Computed values

(Ga, Gd)-codoped AlN in the rocksalt structure (16.7% and 16.7% of cation sites, respectively), stress-free, one quasi-random Al32Ga8Gd8N48 cell; HSE06 on r2SCAN+rVV10 geometries (remark: not checked against measurements; 4f levels left out); highest occupied level relative to that of the wurtzite phase, aligned at the anions: 0.50 eV; conduction-band offset relative to the wurtzite phase, aligned at the anions: -0.02 eV